DFT results

With DFT-r2SCAN, we obtain for KCs2AsBr6 [Fm-3m] a shear modulus G of 7 GPa and a Young's modulus of 19 GPa.
Calculations on Ti9ScN9 [P-1] with PBEsol+DMFT at 600 K, paramagnetic yield a m*/m_band (DMFT) of 1.18, a γ_DMFT per f.u. of 22.8 mJ/(mol K²), an instantaneous local moment (DFT+DMFT) of 1.466 Bohr magnetons, a long-lived local magnetic moment (DMFT) of 0.11 Bohr magnetons and a gap in the paramagnetic DMFT spectral function of 0.0 eV.
Calculations on NaCl-type LaSb with the RPA on a second structure type (on r2SCAN's orbitals) yield a zinc-blende relative energy ΔEZB (RPA) of 658 meV/atom and an unsigned energy difference vs. the zinc blende polymorph (RPA) of 658 meV/atom.
Calculations on Pb6Co4Mn(001) surface [Cm] with DFT-r2SCAN (remark: perhaps lowered by a distortion) yield a surface energy of 0.35 J m⁻².